Simulation summary

Task: estimate the r2SCAN meta-GGA result for a neutral Y-site vacancy (V_Y) (site 3 of 4) in Ga3 Y5 [C2/m, monoclinic] (32 atoms per supercell).
Answer: mean density of states in a window of roughly ±0.4 eV centred on E_F 0.858 states/eV per atom

Q: What does r2SCAN meta-GGA give for Co1 Ge5 Pd2 Sb3 [P1, triclinic]?
A: The mean density of states in a window of roughly ±0.4 eV centred on E_F is 0.354 states/eV per atom.

Task: estimate the vdW-DF result for neutral Au on the La site (Au_La) in Au4 Ba3 La1 [P4/mmm, tetragonal] (32 atoms per supercell).
Answer: mean density of states in a window of roughly ±0.4 eV centred on E_F 0.736 states/eV per atom

Q: What does r2SCAN meta-GGA give for a Mn substitutional on Mg (Mn_Mg) (9-fold site) in ordered Ba0.75Ca0.25Mg [P4/mmm, tetragonal] (sublattice concentration 1/16)?
A: The mean density of states in a window of roughly ±0.4 eV centred on E_F is 0.897 states/eV per atom, the spin polarisation near the Fermi level is -0.54 %, the net μ_spin per cell is 4.89 Bohr magnetons and the largest local spin magnetic moment μ_spin is 4.892 Bohr magnetons.

Task: estimate the HSE06 hybrid DFT result for a vanadium substitutional in fcc Pd (sublattice concentration 1/27).
Answer: mean density of states in a window of roughly ±0.4 eV centred on E_F 1.121 states/eV per atom

Q: What does r2SCAN meta-GGA give for a neutral C self-interstitial (C_i) in C6 Hf3 Nb1 Ta2 [P-1, triclinic] (24 atoms per supercell)?
A: The mean density of states in a window of roughly ±0.4 eV centred on E_F is 0.230 states/eV per atom.

Task: estimate the r2SCAN+SOC result for Pt1 Rh2 [P-3m1, trigonal].
Answer: mean density of states in a window of roughly ±0.4 eV centred on E_F 1.467 states/eV per atom

Task: estimate the HSE06 hybrid DFT result for a neutral La self-interstitial (La_i) in La9 Mg1 Sn2 [P4/mmm, tetragonal] (24 atoms per supercell).
Answer: mean density of states in a window of roughly ±0.4 eV centred on E_F 0.900 states/eV per atom

Q: What does r2SCAN meta-GGA give for a Hf substitutional on Ti (Hf_Ti) in N1 Ti1 V2 [P4/nmm, tetragonal] (sublattice concentration 1/8)?
A: The mean density of states in a window of roughly ±0.4 eV centred on E_F is 0.768 states/eV per atom.

Task: estimate the r2SCAN+rVV10 result for a Pd substitutional on Ni (Pd_Ni) (4-fold site) in Ir1 Ni3 Sn4 Sr2 [P-4m2, tetragonal] (sublattice concentration 1/12).
Answer: mean density of states in a window of roughly ±0.4 eV centred on E_F 0.562 states/eV per atom

Task: estimate the SG4 result for Nb1 S6 Se2 W3 [Amm2, orthorhombic].
Answer: mean density of states in a window of roughly ±0.4 eV centred on E_F 0.229 states/eV per atom

Q: What does HISS give for Ir4 La2 Si3 V1 [P-4m2, tetragonal]?
A: The mean density of states in a window of roughly ±0.4 eV centred on E_F is 0.356 states/eV per atom, the spin polarisation near the Fermi level is -8.60 % and the largest local spin magnetic moment μ_spin is 1.810 Bohr magnetons.

Q: What does BEEF-vdW give for a Pt substitutional on Au (Pt_Au) in Au1 Sr2 Zn5 [P21/m, monoclinic] (sublattice concentration 1/4)?
A: The mean density of states in a window of roughly ±0.4 eV centred on E_F is 0.508 states/eV per atom.

Q: What does rVV10 give for Ta2SnTe6 [C2/m]?
A: The mean density of states in a window of roughly ±0.4 eV centred on E_F is 0.537 states/eV per atom, the arithmetic mean of the Voigt and Reuss shear moduli is 16.32 GPa, the isotropic Young's modulus in the Voigt–Reuss–Hill (VRH) scheme is 41.87 GPa and the Poisson's ratio ν_H in the Hill approximation is 0.283.

Task: estimate the DFT (PBEsol) result for Pd substituting for Si in A15 Mo3Si [Pm-3n] (12.5% Pd).
Answer: mean density of states in a window of roughly ±0.4 eV centred on E_F 0.482 states/eV per atom

Task: estimate the DFT (PBEsol) result for a neutral H interstitial in CrCo2Zn2 [I4/mmm] (25-atom cell).
Answer: mean density of states in a window of roughly ±0.4 eV centred on E_F 0.701 states/eV per atom

Q: What does r2SCAN meta-GGA give for Al1 C1 Y1 [Cmcm, orthorhombic]?
A: The mean density of states in a window of roughly ±0.4 eV centred on E_F is 0.133 states/eV per atom.

Q: What does r2SCAN meta-GGA give for Sn substituting for Ga (site 2 of 2) in VGa3 [I4/mmm] (1 in 27)?
A: The mean density of states in a window of roughly ±0.4 eV centred on E_F is 0.293 states/eV per atom.

Task: estimate the HSE06 hybrid DFT result for an In substitutional on Sc (In_Sc) in Sc1 Te2 [C2/m, monoclinic] (sublattice concentration 1/10) (remark: doubtful: the cells may differ in a second way, such as a distortion that only some of them made, so their differences needn't come from the stated change).
Answer: mean density of states in a window of roughly ±0.4 eV centred on E_F 0.088 states/eV per atom

Task: estimate the r2SCAN meta-GGA result for a neutral Ca vacancy in Ca2TiPt3Si4 [P-4m2] (30-atom cell).
Answer: mean density of states in a window of roughly ±0.4 eV centred on E_F 0.498 states/eV per atom

Q: What does r2SCAN meta-GGA give for B2 NiMn [Pm-3m, cubic]?
A: The mean density of states in a window of roughly ±0.4 eV centred on E_F is 0.492 states/eV per atom, the spin polarisation near the Fermi level is -37.11 % and the largest local spin magnetic moment μ_spin is 3.855 Bohr magnetons.

Q: What does HISS give for Ag substituting for Au in Co2AuSi4 [R-3m] (1 in 4)?
A: The mean density of states in a window of roughly ±0.4 eV centred on E_F is 0.279 states/eV per atom.

Q: What does r2SCAN+SOC give for a Sc substitutional on Ta (Sc_Ta) in D022 TaAl3 (sublattice concentration 1/9)?
A: The mean density of states in a window of roughly ±0.4 eV centred on E_F is 0.205 states/eV per atom.

Q: What does DFT-LDA give for ordered Mg0.5Zn0.5Ga3 [P4/mmm, tetragonal]?
A: The mean density of states in a window of roughly ±0.4 eV centred on E_F is 0.364 states/eV per atom.